compound, symmetry, case, functional, remark, formation energy [eV]
ZrHf₂N₂, R3m, "V(Hf)× defect (site 2 of 2), 35-atom simulation cell, with respect to the elemental phases", DFT (PBEsol), -, 3.42
CdCa₂I₆, P3̄1m, "Caᵢ× defect, 27-atom simulation cell, with respect to the elemental phases", DFT-LDA, doubtful: it includes the strain energy of another functional's geometry, -0.82
SnNi₆Y₁₂, Im3̄, "V(Y)× defect, 38-atom simulation cell, with respect to the elemental phases", r²SCAN+rVV10, -, 2.72
Cu₂AgNi, I4/mmm, "Cu(Ag)× defect, 32-atom simulation cell, with respect to the elemental phases", DFT (r2SCAN), -, -0.40
Zn₇Ni₅Zr, C2, "V(Zn)× defect (next to 5 Ni, 8 Zn and 1 Zr), 26-atom simulation cell, with respect to the elemental phases", hybrid DFT (HSE06), doubtful: it includes the strain energy of another functional's geometry, 1.52
ZnSrSb₂, I4/mmm, "Zn(Sb)× defect (8-fold site), 40-atom simulation cell, with respect to the elemental phases", r²SCAN+SOC, doubtful: it includes the strain energy of another functional's geometry, 0.66
RuCr₂, Fd3̄m, "V(Ru)× defect, Cr-rich limit, 24-atom supercell", DFT (r2SCAN), -, 4.53
Mo₄TaSi₃, C2/c, "V(Si)× defect (next to 8 Mo and 2 Si), 32-atom simulation cell, with respect to the elemental phases", DFT (r2SCAN), -, 2.47
In₃AsSb₂, Cm, "In(As)× defect (5-fold site), 24-atom simulation cell, with respect to the elemental phases", DFT (r2SCAN), doubtful: it includes the strain energy of another functional's geometry, 0.30
IrGe2, C2/m, "neutral Ge vacancy (site 3 of 3), 36-atom cell, Ge-rich", PET-OMAD-S (machine-learned potential), -, 1.77
AlY₃O, Pm3̄m, "Al(Y)× defect, 40-atom simulation cell, with respect to the elemental phases", DFT (r2SCAN), doubtful, 1.89
Ti4As3, I-43d, "neutral As-on-Ti antisite, 28-atom cell, As-rich", rMS-RPBEl, doubtful: it includes the strain energy of another functional's geometry, 0.70
NiWTi₂, P4/mmm, "Ni(Ti)× defect, 32-atom simulation cell, with respect to the elemental phases", DFT (r2SCAN), -, 0.97
In₂AgMnSe₄, I4̄2m, "Ag(In)× defect, 32-atom simulation cell, with respect to the elemental phases", MS-PBEl, doubtful: it includes the strain energy of another functional's geometry, -0.55
InNbMg₂, P4/mmm, "V(In)× defect, 32-atom simulation cell, with respect to the elemental phases", AM05, doubtful: it includes the strain energy of another functional's geometry, 2.75
Ba5Pd2Sn, Fmmm, "neutral H interstitial, 32-atom cell, from the pure elements", DFT (PBEsol), doubtful, -0.72